formula  symmetry  system  theory  remark  result
TiSnPtS6  P3m1, #156  +1.6% biaxial strain in the (0001) plane  ωB97X  -  calculated direct gap Eg,dir 5.282 eV
TaNi  Pm-3m  -  MACE-MPA-0 (machine-learned potential)  without LO-TO splitting  highest phonon wavenumber at q = 0 (without LO–TO splitting) 122 1/cm
Ta2Ir5RuAl4  I4/mmm, #139  -  HSE06  -  E_f -1.03 eV/atom
ScHfTi2N4  P2/m, #10  -  PET-OMat-S (machine-learned potential)  -  shear modulus (VRH average) 160.1 GPa; Young's modulus (Voigt–Reuss–Hill average) 393.2 GPa; VRH Poisson's ratio 0.229; longitudinal wave velocity of the polycrystalline aggregate 7.858 km s⁻¹; polycrystalline shear wave velocity 4.662 km s⁻¹; θD from the mean sound velocity 700.3 K
orthorhombic Ti3Sn  -  at 12 GPa  OFR2  -  average volume per atom 16.2 A^3/atom
La2FeAlO6  C2/m  -  PBEsol  -  average volume per atom 11.4 A^3/atom
Al4GaNP4  Imm2, #44  -1% uniaxial strain along [001]  r2SCAN  -  mh* (harmonic average over directions) 0.455 m_0; energy difference ΔE with respect to the unstrained lattice 0.544 meV/atom; uniaxial stress (tension positive) -0.923 GPa
Cu2MgI4  Cmmm, #65  -  r2SCAN  without LO-TO splitting  highest phonon wavenumber at q = 0 (without LO–TO splitting) 241 1/cm
Sc2VPO8  I-4m2, #119  at 6 GPa  LAK  -  electron effective mass m* 1.65 m_0
ordered Sr0.8Ba0.2O  I4/m, #87  -  MACE-MPA-0 (machine-learned potential)  -  E_f -2.79 eV/atom
Sn2As2Se5  P-3m1  P-3m1 order with 14% unlike pairs  LDA  doubtful: it includes the strain energy of another functional's geometry  E_rel (reference: P-3m1 ordering, 29% unlike pairs) 25.34 meV/atom
IrPt2AgO6  R3, #146  -  r2SCAN  -  average volume per atom 11.8 A^3/atom